First-principles data

a C dangling bond (backed by three Si) with Sb in place of the C near the interface of SiO2 on the polar faces of 4H-SiC, 1.0 Å into the 4H-SiC from interface 2, the C face, (000-1), of 4H-SiC against SiO2
functional: DFT (r2SCAN)
remark: one site in one model; its depth differs with its charge; the same calculation in HSE06 missed its lab check
thermodynamic charge-state transition energy (+1/0) measured from the valence band top of 4H-SiC: 0.28 eV